Calculated properties

According to r²SCAN, a Ga atom (bonded to 5 O; to 4 O without the defect; 2.43 Å from the defect) at interstitial H (charge -1; as a hydroxyl; nearest metals Ga at 2.4 Å, Zn at 2.5 Å, Zn at 2.5 Å, Zn at 2.9 Å and Ga at 3.1 Å) in low-density a-InGaZnO4 (ρ = 5.53 g/cm³) (remark: such values missed their lab check; a learned potential made the glass; it may ionize in a larger cell; metals trap two of the electrons, and in HSE06 such forms are almost never as stable as charge +1; includes a lasting rearrangement of the glass) has a C_Q (e²qQ/h) of ⁷¹Ga of 18.5 MHz and a ηQ of 0.42.